Computed values

According to r²SCAN, PdZr2 (I4/mcm, no. 140) has a ΔEf of -0.5 eV per atom.
According to r2SCAN+rVV10, Ba3CuS9U2 (Cm, no. 8) has a ΔEf of -1.8 eV per atom.
According to r2SCAN+rVV10, CsSbSe2 (P2_1/c, no. 14) has a ΔEf of -0.8 eV per atom.
At the r2SCAN+U level, Cl18In2Nb6V (R-3, no. 148) shows a ΔEf of -1.5 eV per atom.